Computed values

According to r²SCAN+rVV10, a substitutional Ru impurity at the Zn site in chalcopyrite ZnSiP₂ (I4̄2d, No. 122) (dopant: Ru, 10%) has a net spin moment of the cell of 2 μB and a largest spin moment on one atom of 0.797 μB. At the r²SCAN level, the (10-11) surface of Ni2AuSn4 (R-3m) (10.9 Å film) shows a work function of 4.46 eV. At the TASK level, a Ga₂AlSb₃(100) slab (Cmc2₁, No. 36) (6.5-Å-thick slab) shows an ionization potential of 5.23 eV. According to r²SCAN, KPrTe4 (P4/nbm) has a net moment of 0.35 μB per atom. At the GGA-PBEsol level, Li substituting for B (5-fold site) in MgB4 (Pnma) (1 in 32) shows a lattice constant a of 5.575 Å, a lattice constant b of 4.387 Å, a lattice constant c of 7.355 Å, a mean distance from the doped site to its 5 nearest neighbours of 1.993 Å and a change in volume per atom of 1.770 %. According to TM, a MgHgTe₂(112̄0) slab (P3m1, No. 156) (6.9-Å-thick slab) has a surface energy of 0.27 J/m². According to r²SCAN, a Co₃Pt₄Cu(110) slab (P4/mmm, No. 123) (7.6-Å-thick slab) has a surface energy of 2.12 J/m². At the MS-PBEl level, a substitutional Rh impurity at the Pt site in Pt₂Sn₃ (P6₃/mmc, No. 194) (dopant: Rh, 25%) shows a density of states within about 0.4 eV of the Fermi level of 0.318 states/eV per atom. According to GGA-PBEsol, a substitutional Au impurity at the Co site (4-fold site) in Ti₄Co₇Ge₆ (Im3̄m, No. 229) (1 of 14 replaced) has a density of states within about 0.4 eV of the Fermi level of 0.847 states/eV per atom. At the r²SCAN+rVV10 level, a Ta₈Ni(110) slab (I4/mmm, No. 139) (20.2-Å-thick slab) shows a surface energy of 3.08 J/m². At the AM05 level, YbRu₂Ge₂ (I4/mmm, No. 139) shows a density of states within about 0.4 eV of the Fermi level of 0.517 states/eV per atom. At the evGW0@r²SCAN level, a substitutional Se impurity at the O site (site 1 of 9) in breyite (CaSiO₃) (1 of 36 replaced) shows a theoretical widest gap near the Fermi level of 6.486 eV and a theoretical gap between filled and empty levels of 6.486 eV. According to GGA-PBEsol, a substitutional S impurity at the As site (next to 1 Al and 3 Ga) in Ga₂Al₂N₃As (P1, No. 1) (1 of 4 replaced) has a substitution energy of -1.04 eV. At the GGA-PBEsol level, Ta4CN (C2/m) shows an energy of formation of -0.82 eV per atom. At the GGA-PBEsol level, Cd₂Zn₄S₅Te (P3, No. 143) shows an energy of formation of -0.67 eV per atom. At the HSE level, Ni₂B₂ClF₉ (P1, No. 1) (dopants on nearby sites) (remark: not the ground state; doubtful: it includes the strain energy of another functional's geometry) shows an interaction energy of the pair (negative for attraction) of 0.880 eV. At the PET-OMAD-S (machine-learned potential) level, InGaSe₃ (Cc, No. 9) shows a shear modulus (Hill average) of 15.33 GPa, a Young's modulus (Hill average) of 38.61 GPa, a Poisson's ratio (Hill average) of 0.260, a longitudinal speed of sound in a polycrystal of 2.985 km/s, a transverse speed of sound in a polycrystal of 1.701 km/s and an elastic Debye temperature of 189.0 K. At the GGA-PBEsol level, Zn substituting for Tl in ScTlIn2Cl6 (R3) (1 in 4) shows a net spin moment of the cell of 1 μB and a largest spin moment on one atom of 0.202 μB. According to r²SCAN-L, a neutral Au-on-In antisite defect (site 1 of 3) in Au₄In₃Sn₂Sb (P3m1, No. 156) (30-atom simulation cell, with respect to the elemental phases) (remark: doubtful: it includes the strain energy of another functional's geometry) has a defect formation energy of 0.40 eV. According to PET-OMat-S (machine-learned potential), a SnGe₂Se₂Te(100) slab (Cmc2₁, No. 36) (8.7-Å-thick slab) has a surface energy of 0.11 J/m². At the DFT-LDA level, an isolated sheet of SrGe₂As₂ (R3̄m, No. 166) (2-layer-thick film) shows an electron affinity of 4.09 eV. At the r²SCAN level, a substitutional La impurity at the Sc site in Sc₂AsS (R3̄m, No. 166) (1 of 14 replaced) shows a lattice constant a of 3.825 Å, a lattice constant c of 18.71 Å, a mean distance from the doped site to its 6 nearest neighbours of 2.858 Å and a change in volume per atom of 3.321 %. At the HSE level, a MnPt₂Cu₆(100) slab (C2/m, No. 12) (10.5-Å-thick slab) (remark: not the ground state) shows a work function of 4.10 eV. According to HSE, BaSr₂Mg₃O₆ (C2, No. 5) has an elastic Debye temperature of 417.9 K. According to HSE12s, an isolated sheet of HfSn₂Se₆ (P3̄1m, No. 162) (2-layer-thick film) has a theoretical band gap of 1.14 eV. At the PET-OMat-S+D3(BJ) (machine-learned potential) level, LiNaPb₂Cl₆ (R3, No. 146) shows an energy of formation of -1.68 eV per atom. According to HSE, a GdIr₂Si₂(100) slab (I4/mmm, No. 139) (8.1-Å-thick slab) (remark: not the ground state) has a net moment of 1.45 μB per atom. According to TASK, a substitutional O impurity at the N site (site 5 of 5) in Hf₆Zr₂CN₇ (Pmmm, No. 47) (1 of 14 replaced) has a density of states within about 0.4 eV of the Fermi level of 0.263 states/eV per atom. At the HSE level, a neutral Mg-site vacancy in Mg₂Ga₃AlO₈ (C2/m, No. 12) (28-atom simulation cell, with respect to the elemental phases) (remark: doubtful: it includes the strain energy of another functional's geometry) shows a defect formation energy of 9.77 eV. At the PET-MAD-S 1.6 (machine-learned potential) level, Sc₂GaAl₂N₅ (R3̄m, No. 166) shows a bulk modulus of 227 GPa. At the r²SCAN+SOC level, the (100) surface of Nb5In2 (C2/m) (9.9 Å film) shows a surface energy of 2.00 J/m². At the WC level, a (110)-oriented film of CaPdBi (with a thickness of about 7 Å) shows a work function of 3.59 eV.